At the DFT (r2SCAN) level, Mg3NbRh4 in #47 shows a bulk modulus of 143 GPa.
At the DFT-PBEsol level, the (100) surface of CoSn in P213 (no spin) shows a surface energy of 1.2 J/m².